First-principles data

The reaction [C4H9S]* + SiH(NMe2)3 → NMe2* + [C4H9S]SiH(NMe2)2 (SiH(NMe2)3 = tris(dimethylamino)silane) at a full inhibitor layer of butanethiol (bound by BuSH → C4H9S* + ½ H2; 6.1 per nm²), less one molecule per cell, on pristine W(110) (1.48 nm² cell, gas at 10 Pa) was studied in transition-state theory on optB88-vdW//r²SCAN+rVV10 (remark: not checked against measurements; from a constrained structure, not a true saddle; the final products' energy is unknown; the reference layer relaxed to a lower form; with estimated vibrations), where its log10 of the net rate per site in s⁻¹, ignoring competing reactions (150 °C) equals -52.2, its log10 of the net rate per site in s⁻¹, ignoring competing reactions (250 °C) equals -43.0 and its log10 of the net rate per site in s⁻¹, ignoring competing reactions (350 °C) equals -36.8.
The reaction Hf(NMe2)4 → Hf(NMe2)3* + NMe2* (Hf(NMe2)4 = tetrakis(dimethylamido)hafnium) at a full inhibitor layer of aniline (bound by aniline → C6H6N* + H*; 1.7 per nm²), less one molecule per cell, on HfO2 (amorphous, bare surface) (1.19 nm² cell, gas at 10 Pa) was studied in transition-state theory on ωB97M-V//r²SCAN+rVV10 (remark: not checked against measurements; from a constrained structure, not a true saddle; one patch of a glass that a learned potential made; other bonds change too; the constraint may raise the top; the reference layer relaxed to a lower form; with estimated vibrations), where its log10 of the net rate per site in s⁻¹, ignoring competing reactions (150 °C) equals -0.1, its log10 of the net rate per site in s⁻¹, ignoring competing reactions (250 °C) equals 2.4 and its log10 of the net rate per site in s⁻¹, ignoring competing reactions (350 °C) equals 3.8.
HfCl4 adsorbed on a full inhibitor layer of isopropanol (bound by iPrOH → C3H7O* + ½ H2; 3.4 per nm²) on pristine Cu(111) (1.48 nm² cell) was studied in transition-state theory on r²SCAN+rVV10 (remark: not checked against measurements; the adsorbed precursor has a lower state, perhaps behind a barrier; with estimated vibrations), where its log10 of the rate constant of molecular desorption in s⁻¹ (150 °C) equals 12.5.
The reaction [C6H5O]* + MoCl5 → Cl* + [C6H5O]MoCl4 at a full inhibitor layer of phenol (bound by phenol → C6H5O* + ½ H2; 5.6 per nm²), less one molecule per cell, on bare TiN(100) slab (1.78 nm² cell) was studied in optB88-vdW//r²SCAN+rVV10 (remark: not checked against measurements), where its reaction energy (from the separated reactants to the separated products) equals -0.56 eV.
Within transition-state theory on optB88-vdW//r²SCAN+rVV10, the reaction Hf(NMe2)4 → Hf(NMe2)3* + NMe2* (Hf(NMe2)4 = tetrakis(dimethylamido)hafnium) at a full inhibitor layer of phenol (bound by phenol → C6H5O* + ½ H2; 2.5 per nm²) on bare Ru(0001) (1.57 nm² cell, gas at 10 Pa) (remark: not checked against measurements; from a constrained structure, not a true saddle; the inhibitors move aside, over an unknown barrier; with estimated vibrations) is found to have a log10 of the rate constant of the reaction from the adsorbed state in s⁻¹ (250 °C) of -5.9.
Within optB88-vdW//r²SCAN+rVV10, the reaction Hf(NEtMe)4 → Hf(NEtMe)3* + NEtMe* (Hf(NEtMe)4 = tetrakis(ethylmethylamido)hafnium) on Mo(110), with half a layer of O in threefold hollows (2×1) (1.12 nm² cell) (remark: r2SCAN+rVV10 missed its lab check on barriers; a lower path may exist; crowded by its periodic images) is found to have an activation barrier (from the adsorbed state) of 0.23 eV and a transition-state energy (relative to the separated reactants) of -2.46 eV.
Within optB88-vdW//r²SCAN+rVV10, the reaction Ge-H* + SiCl4 → Ge-Cl* + SiHCl3 on H-passivated Ge(100)-2×1 with each dimer atom bonded to one H (1.28 nm² cell) (remark: r2SCAN+rVV10 missed its lab check on barriers) is found to have an activation barrier (from the adsorbed state) of 1.31 eV and a transition-state energy (relative to the separated reactants) of 0.88 eV.
The reaction O-[C3H9Si]* + Ni(dmap)2 → O-Ni(dmap)* + [C3H9Si]dmap (Ni(dmap)2 = bis(1-dimethylamino-2-propoxo)nickel) at a full inhibitor layer of (dimethylamino)trimethylsilane (bound by SiMe3(NMe2) + H* → SiC3H9* + C2H7N; 0.7 per nm²) on methylated amorphous SiO2 with 2.8 × 10¹⁴ Si-CH3/cm² and 1.4 × 10¹⁴ OH/cm² (SiOCH model) (1.45 nm² cell) was studied in r²SCAN+rVV10 (remark: not checked against measurements; an unconfirmed saddle; one patch of a glass that a learned potential made; the slab may have a lower form), where its transition-state energy (relative to the separated reactants) equals 1.35 eV and its activation barrier (from the adsorbed state) equals 2.24 eV.